[DFT (PBEsol)] layered perovskite TiSr2O4, -3% (001) biaxial strain: hole mass (harmonic mean over directions) = 1.355 m_e, energy relative to the unstrained cell = 24.06 meV/atom, mean in-plane stress, positive in tension = -10.00 GPa
[AM05] zincite (ZnO), +2% (0001) biaxial strain: hole mass (harmonic mean over directions) = 0.427 m_e, energy relative to the unstrained cell = 5.784 meV/atom, mean in-plane stress, positive in tension = 4.131 GPa; vs observed: unstrained ZnO (P63mc): hole mass = 0.59 m_e (overall value)